Simulation summary

R3m NiS(02-21) on P3221 SiO2(10-10), fit 3
functional: r2SCAN+rVV10
shortest nearest-neighbor distance across the interface: 1.85 angstrom